Simulation summary

cubic Sc4PdAl12 [No. 229] by DFT-r2SCAN => permittivity at 633 nm (ε1) -2.5, permittivity at 633 nm (ε2) 29